First-principles data

Within DFT (r2SCAN), monoclinic Ca3Pt2As4 (space group C2/m) is found to have an elastic constant C11 of 105 GPa, an elastic constant C12 of 51.7 GPa, an elastic constant C13 of 63.1 GPa, an elastic constant C22 of 193 GPa, an elastic constant C23 of 55.0 GPa and an elastic constant C33 of 119 GPa.